Calculated properties

When the etch step (*NH)2(*O)SiF + HF(g) + HF(g) → (*NH)2SiF2 + *OH + HF(g) (HF breaking the Si-O back bond, with a second HF as the proton's relay; NH in place of two of the site's O neighbours) on α-cristobalite SiO₂(101) surface with 4.9 single silanols/nm² (A_cell = 1.63 nm²) is calculated with HSE06-D3(BJ)//r²SCAN+rVV10 with a CCSD(T) cluster correction (remark: not checked against measurements), the combined adsorption energy E_ads of both molecules in the pre-reaction complex (negative if favourable) is -1.28 eV, the energy of the separated products relative to the separated reactants is 0.03 eV and the reaction energy before product desorption (relative to isolated reactants) is -0.43 eV.